At the rev-vdW-DF2 level, Ni(CO)3 adsorbed on Si-terminated NiSi2(111) precovered with 15.6 Si per nm² (1.15 nm² cell) shows a shortest bond from adsorbate Ni to surface Si of 2.28 Å, a Ni-C bond length within the adsorbate of 1.79 Å and a C-O bond length within the adsorbate of 1.15 Å.